Calculations on the aqueous reaction Si(NH₂)(OH)₂-NH₂ + H₃PO₄ + H₃O⁺ (Si–N cleavage, silicon nitride cluster model) (1 M pre-complexed etchant, +3 explicit H2O, associative route) with r2SCAN-D4/SMD//B3LYP-D4 (remark: this method missed its lab check; ωB97M-V's Si-N barriers are far below those from measured etch rates) yield a Gibbs energy barrier at 25 °C (largest rise from the reactants or any minimum reached first) of 33.4 kJ/mol and a log10 of the Eyring rate per bond in s⁻¹ (25 °C, 1 mol/L of preassociated etchant) of 6.9. With HSE06 ΔSCF on r2SCAN+rVV10 geometries, we obtain for a surface Ga atom (bonded to 3 As, and to 2 O of the adsorbate; 2.1 Å below the adsorbate-free surface's top heavy atom) beside reacted O3 (split into O2 (on As and Ga) and O (on As and Ga)) on clean (110) surface of In₀.₅Ga₀.₅As (adsorbate coverage of 0.69 per nm²) (remark: its lab check passed, but had no case like this; the alloy is an ordered stand-in; its calibration, in a metal, may not carry over; other products may be lower) a core-level Ga 2p3/2 binding energy (from the vacuum level of the adsorbate-free surface, calibrated to one measured line) of 1122.01 eV. With HSE06 ΔSCF on r2SCAN geometries, we obtain for a complex of Sc replacing Hf and Mg replacing Hf in monoclinic HfO₂ (charge -1, atom: Mg with 7 O at 2.03 to 2.30 Å, part of the defect) (remark: such values missed their lab check, which had only other elements; the frozen core may make Mg's shifts 10 to 20% too large) a core-level Mg 2p binding-energy shift (relative to Mg on Hf's site at charge -2) of 0.47 eV. With r2SCAN meta-GGA, we obtain for an O atom (bonded to 1 In, 1 Ga and 1 Zn; to 1 In, 2 Ga and 1 Zn without the defect; 2.69 Å from the defect) at an O vacancy holding one H (charge -1; as H on metal; the missing O was bonded to 3 Ga; nearest metals Ga at 1.7 Å, Ga at 2.0 Å, Ga at 2.2 Å, Ga at 3.0 Å and Zn at 3.3 Å) in a-InGaZnO₄ cooled at a rate of 3 × 10¹² K/s (remark: such values missed their lab check; a learned potential made the glass; metals trap two of the electrons, and in HSE06 such forms are almost never as stable as charge +1) a quadrupole coupling C_Q of ¹⁷O of 4.32 MHz and a field-gradient asymmetry η of 0.43. With LAK on r2SCAN geometries, we obtain for an O atom (bonded to 3 Ga at 1.87 to 1.92 Å) in amorphous Ga₂O₃ (quenched sample no. 6, free of defects) (remark: such values missed their lab check; a learned potential made the glass) a quadrupole coupling C_Q of ¹⁷O of 5.81 MHz. Calculations on Mn substituting for Co at the Σ9 (221)[1-10] symmetric tilt grain boundary in fluorite CoSi2 (0.79 solute atoms per nm²) with PBEsol + Landauer transport (remark: the same calculation in r2SCAN missed its lab check on pure metals' clean boundaries; a lower, rearranged form isn't counted; what a magnetic solute adds depends strongly on the functional; the functionals differ on the solute's moment; may not be converged; its magnetic state is unsure) yield a specific resistance added to the clean boundary's of -0.2 fΩ m², a specific resistance of 1.69 fΩ m², a mean electron reflection probability of 58.1 % and a Landauer conductance per area of 0.3437 ×10¹⁵ S/m². With HSE06 hybrid DFT, we obtain for Ag replacing Al in monoclinic Al7 N8 Sc1 [No. 8] (ordered alloy, Wyckoff position 2a, coordinated by 4 N at an average distance of 1.91 Å) a distance from the Ag atom to its nearest neighbour, N (charge +4) of 2.05 Å, a displacement of the Ag atom from the lattice site (charge +4) of 0.70 Å, a distance from the Ag atom to its nearest neighbour, N (charge +3) of 2.08 Å, a displacement of the Ag atom from the lattice site (charge +3) of 0.75 Å, a distance from the Ag atom to its nearest neighbour, N (charge +1) of 2.10 Å and a displacement of the Ag atom from the lattice site (charge +1) of 0.06 Å. Calculations on interstitial C at the coincidence interface of IrAl(110) with O-terminated α-quartz SiO2(0001) (one solute atom per 1.27 nm², matched at 10:6 surface cells, rotated by 0°, SiO2 strained by 1.4% and -0.6%) with r2SCAN meta-GGA (remark: not checked against measurements; an idealized interface, with no sites tried inside the SiO2; the partner has distorted; the host has moments that may be an artifact) yield a segregation energy from an interstitial site in bulk IrAl (negative if bound) (most stable site) of -4.97 eV. Calculations on a surface O atom (bonded to H and Zr, and to W of the adsorbate; 0.5 Å above the adsorbate-free surface's top heavy atom) beside intact adsorbed WF6 on hydroxylated m-ZrO₂(-111) at a bridging OH coverage of 4.5 nm⁻² (adsorbate coverage of 0.75 per nm²) with r2SCAN ΔSCF on r2SCAN+rVV10 geometries (remark: its lab check passed, but had no case like this; a bond of the surface opens) yield a core-level O 1s binding energy (from the vacuum level of the adsorbate-free surface, calibrated to one measured line) of 537.05 eV, a core-level O 1s binding-energy shift (relative to the substrate's own line) of 2.39 eV, an initial-state part of the O 1s shift (relative to the substrate's own line) of 1.44 eV and a final-state (screening) part of the O 1s shift (relative to the substrate's own line) of 0.95 eV. Calculations on Si–N bond cleavage in the silicon nitride cluster model Si(NH₂)F₂-N(SiH₃)₂ by HF with HCl in aqueous solution (1 M pre-complexed etchant, +3 explicit H2O, associative route) with PBE0-D3(BJ)/SMD//B3LYP-D4 (remark: this method missed its lab check; the change with temperature is unreliable; a structure keeps a stray imaginary mode; probably overstates the barrier, as another protonated group would leave first; ωB97M-V's Si-N barriers are far below those from measured etch rates) yield a log10 of the Eyring rate per bond in s⁻¹ (80 °C, 1 mol/L of preassociated etchant) of 8.4. With HSE06//r2SCAN+rVV10, we obtain for the reaction HF(g) → HF(surface, split or whole) on GaN (0001) face bearing NH₃ on one in four first-layer Ga atoms and NH₂ on all the others, once it has adsorbed 1.9 HF/nm² (A = 1.05 nm² per surface cell) (remark: not checked against measurements; the polar slab has an unscreened field) a mean reaction energy (from zero up to this coverage) of -1.42 eV and a mean reaction energy (from 1.0 per nm² up to this coverage) of -1.32 eV. Calculations on an In atom (bonded to 4 O at 2.03 to 2.10 Å) in non-crystalline In-Zn oxide of metal composition In:Zn = 2:1 (quenched sample no. 6, free of defects) with r2SCAN with semicore states (remark: such values missed their lab check, which had only other elements; a learned potential made the glass) yield a quadrupole coupling C_Q of ¹¹⁵In of 174 MHz. Calculations on gaseous GaF3(SMe2) (name: (dimethyl sulfide)trifluorogallium) with binary-encounter-Bethe (BEB) theory on G0W0 levels//ωB97X-D3(BJ) (remark: this method missed its lab check) yield a peak total electron-impact ionization cross section of 15.2 Å². With ωB97M-V//ωB97X-D3(BJ), we obtain for the gas-phase SnCl₂ + SiHCl₃ silylation product complex before separation into Sn(SiCl₃)Cl and HCl (total electron spin 0) (remark: not checked against measurements) an enthalpy at 298 K relative to the separated reactants of 86.5 kJ/mol. Calculations on an added O atom (bonded to 2 Si at 1.59 to 1.73 Å with an angle of 134°; 1.1 Å into the amorphous SiO2 from the Si0.75Ge0.25/SiO2 interface at the channel's upper face) at a Si dangling bond (backed by one Ge, one O and one Si) with added O (charge -1; 0.3 Å into the amorphous SiO2 from the Si0.75Ge0.25/SiO2 interface at the channel's upper face) in a stack of HfO₂/SiO₂ on Si₀.₇₅Ge₀.₂₅(001) pseudomorphically strained to Si with PBEsol ΔSCF on HSE06 geometries (remark: atoms' shifts narrowly missed their lab check; one small model of the interface; the alloy is an ordered stand-in) yield a core-level O 1s binding-energy shift (relative to the mean line inside the amorphous SiO2 on the channel's upper face without the defect) of -1.88 eV, an initial-state part of the O 1s shift (relative to the mean line inside the amorphous SiO2 on the channel's upper face without the defect) of -1.17 eV and a final-state (screening) part of the O 1s shift (relative to the mean line inside the amorphous SiO2 on the channel's upper face without the defect) of -0.71 eV. With r2SCAN meta-GGA, we obtain for an ordered alloy with P substituting for 1 of 8 N atoms in N1 Ti1 [No. 225] (neutral Ti8N7P cell of symmetry Fm-3m, in tension along [100], other stresses relaxed) a distance between the Ti-N neighbours that the load stretches most (at 12.5% tensile strain) of 2.257 Å, a distance between the Ti-N neighbours that the load stretches most (at 15% tensile strain) of 2.323 Å, a distance between the Ti-N neighbours that the load stretches most (at 17.5% tensile strain) of 2.383 Å and a distance between the Ti-N neighbours that the load stretches most (at 20% tensile strain) of 2.434 Å. Calculations on a parallel bilayer of boron phosphide in Ab Bc stacking (stacking sequence read from the bottom up, capital letters denote anions) with rev-vdW-DF2 (remark: not checked against measurements) yield a theoretical band gap of 0.8 eV. Calculations on a complex of N replacing O and Mg replacing Al in sapphire (Al₂O₃) (charge +1, spin 1/2, about C1 symmetry, nucleus: Mg with 5 O at 1.85 to 2.22 Å and 1 N at 2.15 Å, part of the defect, 2.15 Å from the atom with the most spin) with r2SCAN on HSE06 geometries yield a quadrupole coupling eQVzz/h of ²⁵Mg of -10.5 MHz and a net spin on the atom (in its Voronoi cell) of 0.010 electrons. With harmonic transition-state theory on RPBE//rev-vdW-DF2, we obtain for the elementary step Al(CH₃)₂Cl* ⟶ Al(CH₃)Cl* + CH₃* on RuAl(100) (Al termination) precovered with 11.2 CO/nm² (lateral cell area: 1.07 nm²) (remark: the layer rearranges into a higher form than its reference, and a lower one may exist; the barrier may be far too high, as the top wasn't joined to the reactant; no saddle, as the path falls straight to the products; may be too fast, as any rise to the separated fragments isn't counted; the reactant is unbound in this method, so this means little) a log10 of the forward rate constant in s⁻¹ (200 °C) of -55.7, a log10 of the forward rate constant in s⁻¹ (300 °C) of -44.4 and a log10 of the forward rate constant in s⁻¹ (400 °C) of -36.4. With r2SCAN meta-GGA, we obtain for an O atom (bonded to 3 In; 2.66 Å from the defect) at an O vacancy holding two H (charge 0; as two H on metals; the missing O was bonded to 4 In; nearest metals In at 2.0 Å, In at 2.2 Å, In at 2.3 Å, In at 2.4 Å and In at 3.3 Å) in amorphous In₂O₃ (remark: not checked against measurements; a learned potential made the glass; with the core hole its sign may differ) an initial-state O 1s binding-energy shift (relative to its element's mean in the defect-free film) of -0.04 eV and an initial-state O 1s binding-energy shift (relative to the same atom without the defect) of 0.08 eV. Calculations on an In atom (bonded to 6 O; to 5 O without the defect; 2.68 Å from the defect) at interstitial H (charge -1; as a hydroxyl; nearest metals In at 2.4 Å, Zn at 2.5 Å, In at 2.7 Å, In at 2.9 Å and In at 2.9 Å) in non-crystalline In-Zn oxide of metal composition In:Zn = 5:1 with LAK on r2SCAN geometries (remark: such values missed their lab check, which had only other elements; a learned potential made the glass; it may ionize in a larger cell; metals trap two of the electrons, and in HSE06 such forms are almost never as stable as charge +1; the sign means little, as η is near 1) yield a quadrupole coupling C_Q of ¹¹⁵In of 175 MHz. Calculations on perovskite-type RbNbO₃ (stress-free, space group Amm2, pseudocubic axes a ≤ b ≤ c) with PBEsol on r2SCAN+rVV10 geometries (remark: not checked against measurements; the perovskite cell is probably only metastable; one mode may be slightly unstable) yield a mean Born effective charge of Rb along a of 1.21 e, a mean Born effective charge of Rb along b of 1.26 e, a mean Born effective charge of Rb along c of 1.26 e, a mean Born effective charge of Nb along a of 8.64 e, a mean Born effective charge of Nb along b of 6.68 e and a mean Born effective charge of Nb along c of 6.68 e. With r2SCAN meta-GGA, we obtain for a Zn atom (with a share of the trapped electrons; neighbours O at 2.01 and 2.05 Å; nearest metal Zn at 2.43 Å; 2.66 Å from the defect) at interstitial H (charge -1; as a hydroxyl; nearest metals Ga at 2.5 Å, Zn at 2.6 Å, Ga at 2.7 Å, Zn at 2.7 Å and Zn at 2.7 Å) in non-crystalline Ga-Zn oxide of metal composition Ga:Zn = 1:2 (remark: not checked against measurements; a learned potential made the glass; metals trap two of the electrons, and in HSE06 such forms are almost never as stable as charge +1; without the cell's charged background, about 0.2 eV higher per unit of positive charge; with the core hole its sign may differ) an initial-state Zn 1s binding-energy shift (relative to its element's mean in the defect-free film) of 0.52 eV and an initial-state Zn 1s binding-energy shift (relative to the same atom without the defect) of 0.45 eV. Calculations on a shorted capacitor of polar (Pca21) Hf0.5Zr0.5O2 (001) between Si-ended CoSi2(001) electrodes (8 cation planes thick, ordered alloy, fluorite-type CoSi2 strained to fit the film, abrupt single-domain model, polarization counted from cubic fluorite, with 1/2 O added and 1/2 H added for each outermost cation at its top interface) with PBEsol on r2SCAN+rVV10 geometries (remark: not checked against measurements; the electrode is strained by up to 5.1%; an electrode reconstructed; electrons in the film probably pin an interface's barrier) yield a difference between the polarities in the two interfaces' mean electron barrier (polarized up minus down) of -0.95 eV.